First-principles data

At the PBE+D3(BJ) level, Sb2SSeI2 in Pmn21 (-1.2% uniaxial strain along [010]) shows a computed band gap of 1.41 eV.
According to DFT-PBE, MnPd₂Ni in Pmm2 (applied [100]–[010] shear of +5.4%) has a DOS within ~0.2 eV of EF of 1.145 states/eV per atom, a ⟨vF⟩ of 2.347 10⁵ m/s, a spin polarization near the Fermi level of -2.31 % and a largest single-site spin moment (m_max) of 3.545 Bohr magnetons.
According to rev-vdW-DF2, InPbS in R3̄m has a DOS within ~0.2 eV of EF of 0.581 states/eV per atom.
According to DFT-PBE, AuCu₂Sn₃ in Cm (biaxially strained by +1.5% in the (001) plane) has a DOS within ~0.4 eV of EF of 0.386 states/eV per atom, an energy relative to the unstrained structure of 2.889 meV per atom and an average of the two in-plane principal stresses (tension taken as positive) of 1.526 GPa.
At the DFT-PBE level, H₃AlS₃ in P2₁2₁2₁ shows a heat of formation of -0.43 eV atom⁻¹.
At the PBE+D3(BJ) level, ZrPtS₂Se₂ in P2/m shows an average volume per atom of 21.3 Å3/atom.
At the LDA+U level, CaSnZnO₃ in P4mm shows a DOS within ~0.4 eV of EF of 0.050 states/eV per atom.
At the MACE-MPA-0 (machine-learned potential) level, Ba2ZrHfO6 in P4/mmm (started as P4mm) shows a heat of formation of -3.45 eV atom⁻¹.
At the PBE+U level, Mn₂TlO₄ in Pnma shows an average volume per atom of 13.6 Å3/atom.
According to DFT-r2SCAN, In₂AsSb in P4̄m2 (-2.25% equibiaxial strain in (100), other strain components zero) has an energy relative to the unstrained structure of 12.47 meV per atom and an average of the two in-plane principal stresses (tension taken as positive) of -2.927 GPa.
At the WC level, PbSi₇ in Pm (in the GeSi₇ lattice) shows a DOS within ~0.2 eV of EF of 0.092 states/eV per atom.
According to DFT-PBEsol, Na₂Mn₂PAs in P4mm has a net magnetization of 0.00 μB per atom.
According to vdW-DF2, RhCoPtAl₃ in P4mm (remark: doubtful: it includes the strain energy of another functional's geometry) has a heat of formation of -0.79 eV atom⁻¹.
According to DFT-r2SCAN, WMoO₆ in P4/nmm has a computed Eg^dir of 0.470 eV.
According to MACE-MPA-0 (machine-learned potential), HfGeO₄ in I4̄m2 has a minimum optical phonon frequency ω_min at the Γ point (imaginary modes negative) of 126.7 cm⁻¹.
According to DFT-PBE, Li₈SnO₆ in R3̄ has a CBM effective mass of 0.62 m₀.